Simulation summary

## Ca2CuMnO5 (Pmmm)
r2SCAN+U results
net magnetic moment μ: 0.00 μB/atom

## Pb2Rb2Se2Te (C2/c)
r2SCAN+rVV10 results
net magnetic moment μ: 0.00 μB/atom

## F4FePd (Cmmm)
r2SCAN+U results
net magnetic moment μ: 0.00 μB/atom

## EuKO6Ti2 (P4/mmm)
r2SCAN meta-GGA results
net magnetic moment μ: 0.60 μB/atom

## B2CTi2 (R-3m)
DFT (PBE) results
net magnetic moment μ: 0.00 μB/atom

## CoGe4Mn4Ni (Pmn21)
r2SCAN meta-GGA results
net magnetic moment μ: 1.48 μB/atom

## H2Mn7Ti6 (C2/m)
r2SCAN meta-GGA results
net magnetic moment μ: 0.36 μB/atom

## InPbTm6 (Fm-3m)
r2SCAN meta-GGA results
remark: 4f moments left out
net magnetic moment μ: 0.46 μB/atom